WMoSe4, nanosheet
functional: r2SCAN
directional harmonic mean hole mass ⟨1/m_h*⟩⁻¹: 0.506 m₀

HgZn3Se2Te2 in P3m1, -3% biaxial strain in the (0001) plane
functional: PBE
elastic strain energy: 15.27 meV atom⁻¹
direction-averaged in-plane stress σ_ip (positive for tension): -2.783 GPa